Calculated properties

crystal; symmetry; method; result
AgOsCl₂F₆; Cmmm, no. 65; r2SCAN+rVV10; "average Bader charge of Ag 0.87 e; average Bader charge of Os 2.75 e; average Bader charge of Cl 0.03 e; average Bader charge of F -0.61 e"
K₂NaAsI₆; R3, no. 146; r2SCAN+rVV10; "average Bader charge of K 0.86 e; average Bader charge of Na 0.86 e; average Bader charge of As 0.70 e; average Bader charge of I -0.54 e"
Co2Ga; I4/mmm; DFT (r2SCAN); "average Bader charge of Co -0.11 e; average Bader charge of Ga 0.21 e"
Ba2Ag3ZnGa4; P-4m2; DFT (r2SCAN); "average Bader charge of Ba 1.26 e; average Bader charge of Ag -0.61 e; average Bader charge of Zn -0.17 e; average Bader charge of Ga -0.13 e"